O vacancy in the vicinity of the a-In2O3/a-HfO2 interface, in the amorphous HfO2, 2.0 Å away from interface 1; HSE (remark: one site in one model; one charge is only metastable; includes a wider rearrangement of the stack; a lower structure may be missing; this method missed its lab check); (+2/0) charge transition level above the VBM of amorphous In2O3: 3.37 eV